First-principles data

With DFT-PBEsol, we obtain for the (10-10) surface of Hf6Sn2Ge (P-62m) (6.5 Å film) a surface energy σ of 2.0 J/m2.

Calculations on the (10-10) surface of AuIn (P63/mmc) (14.9 Å film) with DFT (LDA) yield a vacuum work function of 4.0 eV.

With PET-OMat-S (machine-learned potential), we obtain for the (001) trirutile NiO6Ta2 surface (18.0 Å slab) a surface energy σ of 2.1 J/m2.

With HISS, we obtain for a thin film exposing the (100) face of Ga4LaTi2 (approximately 14 Å thick, indexed in the ordered unit cell, with Zn on the outermost Ga sites) an electronic density of states near the Fermi level (within about 0.2 eV) of 0.777 states/eV per atom.

Calculations on the neutral point defect As_Cu (site 1 of 3) in tetragonal As3Ca2Cu4Ge (P-4m2, no. 115) (30-site supercell, all Δμ = 0 relative to the elemental phases) with r2SCAN+D3(BJ) yield a ΔEf of 2.2 eV.

With r2SCAN+SOC, we obtain for monoclinic Ag5Pd2 (C2/c, no. 15) an electronic density of states near the Fermi level (within about 0.4 eV) of 0.272 states/eV per atom.

With DFT (r2SCAN), we obtain for the (10-11) beta-NTa2 surface (10.0 Å slab) a surface energy σ of 3.1 J/m2.

With r2SCAN+D3(BJ), we obtain for the point defect B_C (site 2 of 2) in monoclinic C4N4PtRb2 (C2/c, no. 15) (substitution level 1/16) a net spin magnetization integrated over the cell of 1 Bohr magnetons and a largest local spin magnetic moment μ_spin of 0.382 Bohr magnetons.